Calculated properties

Rh1 Zr3 (Cmcm); r²SCAN; Tc (μ* = 0.10): 7.8 K; Tc (μ* = 0.16): 4.8 K
La1 P2 Rh2 (P4/nmm); r²SCAN; Tc (μ* = 0.10): 2.2 K; Tc (μ* = 0.16): 0.59 K
B2 Nb2 Ti1 (P4/mbm); r²SCAN; Tc (μ* = 0.10): 1.5 K; Tc (μ* = 0.16): 0.24 K
C2 Ga1 Nb4 Sn1 (P-6m2); PBEsol + SOC; Tc (μ* = 0.10): 2.4 K; Tc (μ* = 0.16): 0.65 K